{"compound": "tetragonal SnReTa2", "space_group": "P4/nmm", "system": "(001) surface plane", "method": "r²SCAN", "surface energy [J/m²]": 0.37}
{"compound": "monoclinic Zn2HgSe3", "space_group": "Cc", "method": "HSE", "theoretical band gap [eV]": 1.43}
{"compound": "monoclinic CdSe2O5", "space_group": "C2/c", "method": "HSE", "theoretical band gap [eV]": 4.60}
{"compound": "tetragonal AlScCa", "space_group": "I4/mmm", "method": "the RPA on formation and cohesion (on r2SCAN's orbitals)", "formation energy by the RPA [eV per atom]": -0.16, "cohesive energy by the RPA [eV per atom]": 3.06}
{"compound": "CsTh2Te2S", "space_group": "P-3m1", "method": "r²SCAN", "density [g/cm³]": 7.19, "cohesive energy [eV/atom]": 4.99, "states at Fermi level [per eV per atom]": 0.355}
{"compound": "cubic Sr4GeP4", "space_group": "P-43n", "method": "r²SCAN", "net moment [μB per atom]": 0.00}
{"compound": "YNi3Zn9", "space_group": "C2/m", "method": "r²SCAN", "volume [Å³ per atom]": 14.0}
{"compound": "Ge11Si5O32", "space_group": "P-4", "method": "r²SCAN", "volume [Å³ per atom]": 15.5}